Computed values

Within DFT-PBE, GeHfO4 in F-43m, cubic is found to have an effective mass of electrons of 0.76 m_0.
Within PBE+SOC, ZrTeO4 in Cmmm, orthorhombic is found to have a calculated E_gap of 1.17 eV.
Within DFT (r2SCAN), L10 NiFe in P4/mmm (remark: doubtful: it includes the strain energy of another functional's geometry) is found to have a ΔE relative to C2/m of -81.72 meV atom⁻¹.
WNbSe3Te in P3m1, trigonal (+2% axial strain in the [1-100] direction) was studied in r2SCAN+D3(BJ), where its average volume per atom equals 22.7 Å³ per atom.
Within PET-OMAD-S (machine-learned potential), Si8C7Ge in Pm, monoclinic (remark: without LO-TO splitting) is found to have a highest optical phonon frequency at Γ of 857 1/cm.
the tin carbide SnC in P6_3mc, hexagonal (P63mc (form 1) before relaxation) was studied in DFT (LDA) (remark: doubtful: it includes the strain energy of another functional's geometry), where its E_form equals 0.84 eV atom⁻¹.
Within EAM (force field), intermetallic W7Mo in P-4m2, tetragonal (+2% axial strain in the [110] direction) is found to have a strain energy E_s of 6.615 meV atom⁻¹ and a uniaxial stress (tension positive) of 6.444 GPa.
Within HSE06@PBE, In4Te2SeS in Cm (-2.25% biaxial strain in the (100) plane) is found to have a calculated E_gap of 0.75 eV.
AlGa2P2As in P3m1, trigonal (at p = 4 GPa) was studied in DFT-PBEsol, where its change in cell volume equals -4.429 %.
Ti4LaCa2NaO12 in P-42m, tetragonal was studied in DFT-PBE, where its a-axis lattice constant equals 5.442 Å, its lattice parameter c equals 7.849 Å, its mass per unit volume equals 4.469 g/cc, its average distance from each atom to its closest neighbor equals 2.065 Å, its d_min(La–first shell) equals 2.478 Å and its maximum first-shell La–neighbour separation r_max equals 2.721 Å.
Within DFT-PBE, SnSi3C2Ge2 in P3m1 is found to have an E_form of 0.15 eV atom⁻¹.
K2CaTiO4 in Pmm2 was studied in DFT-PBEsol, where its average volume per atom equals 13.9 Å³ per atom.